{"formula": "FeSiB", "sg": "Cmcm", "xc": "r2SCAN", "relative volume expansion due to spin polarization [%]": 7.77, "magnetic deformation Σ_M [%]": 1.84}